| crystal | case | theory | remark | IR intensity per cell from the dynamic dipole normal to the surface [km/mol] |
|---|---|---|---|---|
| α-cristobalite SiO2(101) slab bearing 4.9 single silanols (≡Si-OH) per square nanometer of surface | band of the symmetric C-H stretch of CH3 bonded to C (3 modes per cell) at the reacting site after the step O-H* + Hf(OEt)4 → O-Hf(OEt)3* + EtOH, lateral cell size 1.6 nm² | rev-vdW-DF2 | not checked against measurements; the product may have lower forms | 130 |